First-principles data

| compound | space group | method | lattice constant a [Å] | lattice constant c [Å] | density [g/cm³] | mean distance to the nearest neighbour [Å] | shortest distance between two atoms [Å] |
|---|---|---|---|---|---|---|---|
| tetragonal ordered In₀.₂Ga₀.₄Al₀.₄P | I4̄m2, #119 | GGA-PBEsol | 3.914 | 27.73 | 3.621 | 2.383 | 2.363 |